Calculated properties

| formula | symmetry | system | functional | remark | result |
|---|---|---|---|---|---|
| gaseous Mo(CNMe) | - | name: (methyl isocyanide)molybdenum | B2GP-PLYP-D3(BJ)//ωB97X-D3(BJ) | not checked against measurements; spin-contaminated | anion VDE 0.76 eV |
| α-aluminium oxide | R-3c | antimony-for-aluminum substitution, q = +2, without phonon-carrier scattering, orientational average | HSE06 (partly with r2SCAN force constants) + T-matrix and Boltzmann transport | the same calculation in r2SCAN missed its lab check on dopants that give free carriers; the defect's scattering is probably a little low | lattice thermal conductivity κL (300 K, 1e17 defects/cm³) 37.3 W/m·K; phonon heat conductivity for 1 × 10¹⁸ defects per cubic centimetre at 300 K 37.1 W/m·K; κL at 300 K with 1 × 10¹⁹ defects/cm³ 35.6 W/m·K; κ_latt(300 K) at a defect concentration of 1×10²⁰ cm⁻³ 27.4 W/m·K; phononic thermal conductivity at 300 K with 1 × 10²¹ defects per cubic centimetre 13.5 W/m·K |
| Hf2Si2O5N2 (amorphous) | - | reaction Hf-O + H2O → Hf-OH + H-O of one molecule with one Hf-O bond, at one 2.11 Å bond picked as typical, with the attacked Hf bonded to 4 O and 2 N, and the leaving O to 1 Si and 2 Hf at angles of 97° and 100° to the bond, before the molecule comes | r2SCAN+rVV10 | a learned potential made the glass | net charge on the attacked Hf by Bader partitioning 2.53 e; AIM charge on the departing oxygen atom -1.47 e |
| gas-phase dissociative electron attachment e⁻ + HiPr-fmd → CH3CHNHCHNCH(CH3)2⁻ + CH3 | - | parent molecule: N,N'-diisopropylformamidine | B2GP-PLYP-D3(BJ)//ωB97X-D3(BJ) | not checked against measurements | thermochemical threshold at 0 K 3.23 eV |
| an O vacancy holding two H in amorphous In-Ga-Zn oxide (In:Ga:Zn = 4:1:1) | - | mean over sites | DD-PBE0 | a learned potential made the glass; not checked against measurements; in r2SCAN it would probably ionise first at some sites; a larger cell would probably lower r2SCAN's barrier at most sites | smallest single-jump barrier from two H on metal atoms to molecular H2 in the 0 charge state 1.41 eV |
| gaseous MoF3(NH2) | - | name: amidotrifluoromolybdenum | ωB97M-V//ωB97X-D3(BJ) | not checked against measurements | vertical IE 8.82 eV; adiabatic ionisation potential (AIP) 8.23 eV; E(neutral) − E(anion) with both at the neutral equilibrium geometry 0.62 eV; EA_ad 1.60 eV; anion VDE 2.61 eV |
| amorphous In-Zn oxide (In:Zn = 1:2) | - | In atom (bonded to 5 O; to 6 O without the defect; 2.19 Å from the defect) at an O vacancy (charge 0; the missing O was bonded to 2 In and 3 Zn; nearest metals Zn at 2.0 Å, In at 2.0 Å, Zn at 2.1 Å, In at 2.2 Å and Zn at 2.5 Å) | r²SCAN | such values missed their lab check, which had only other elements; a learned potential made the glass; it may ionize in a larger cell; the sign means little, as η is near 1 | C_Q (e²qQ/h) of ¹¹⁵In 221 MHz; quadrupolar asymmetry parameter ηQ 0.94 |
| Al4Ca | I4/mmm | Al-Ca divacancy | r²SCAN | not checked against measurements | association energy for Al vacancy and Ca vacancy (positive = bound) -0.01 eV |
| Al | Fm-3m | O-S pair (interstitial O and S off-centre on a vacant Al site), 108-site supercell | RPBE on rescaled r2SCAN geometries | not checked against measurements; takes r2SCAN's k-mesh correction, which is too large for this functional; may include binding to the vacancy beside S | binding energy Eb in the most energetically favorable arrangement identified (positive values indicate attraction) 0.273 eV |
| gas-phase dissociative electron attachment e⁻ + MoMeCl3 → MoCl3⁻ + CH3 | - | - | r2SCAN-D4//ωB97X-D3(BJ) | not checked against measurements | thermochemical threshold at 0 K -0.01 eV |
| reduced-density amorphous InGaZnO4 (ρ = 5.53 g cm⁻³) | - | In atom (neighbours O at 2.03, 2.09, 2.21 and 2.22 Å; nearest metal In at 3.04 Å; 2.26 Å from the defect) at an O vacancy (charge +1; the missing O was bonded to 4 In; nearest metals In at 2.2 Å, In at 2.3 Å, In at 2.5 Å, In at 2.5 Å and Ga at 3.5 Å) | LAK on r2SCAN geometries | a learned potential made the glass; this form is never the stable one in HSE06 | s contribution to the local spin moment in the PAW sphere 0.052 electrons; spin-up minus spin-down p occupancy of the atom's PAW sphere 0.045 electrons; d-orbital spin population in the atom's PAW sphere 0.009 electrons |
| gas-phase electron-impact dissociative ionization e + HfClBr → HfCl⁺ + Br + 2e | - | - | CCSD(T)//ωB97X-D3(BJ) | not checked against measurements | thermochemical threshold at 0 K 11.53 eV |